First-principles data

r2SCAN meta-GGA gives MnCo5Ga4 in R-3m a crystal density of 8.94 g/cc, an energy relative to the most stable decomposition products of 1 meV atom⁻¹, a cohesive energy of 4.03 eV per atom and a DOS at the Fermi level of 0.58 per eV per atom.